Simulation summary

formula & space group & system & functional & remark & result \\
\hline
IrPt$_4$Pd$_3$ & No. 139 & (100) face, film 5.8 angstroms in thickness & HSE06 & - & work function 5.44 eV \\
VMo$_2$ & No. 11 & - & PBEsol & without LO-TO splitting & highest zone-center phonon 277 cm⁻¹ \\
Ce2S3 & Pnma & (010) surface, 7.9 Å film & PBEsol & - & density of states within about 0.2 eV of the Fermi level 2.689 states/eV per atom; spin polarisation near the Fermi level 95.05 %; largest spin moment on one atom 0.976 μB \\
Y2Ni4AlSi3 & C222 & Bi substituting for Si (4-fold site), 1 in 9 & HISS & - & density of states within about 0.4 eV of the Fermi level 0.373 states/eV per atom \\